Within DFT-PBEsol, diffusion of the pair of substitutional Cl and a vacancy on Cu sites along the (112)[1-10] symmetric tilt grain boundary in θ-CuAl2 (remark: not checked against measurements; the defect's lowest form includes an antisite, and might come apart) is found to have a defect formation energy at the boundary minus that of the same defect in bulk CuAl2 of -1.38 eV.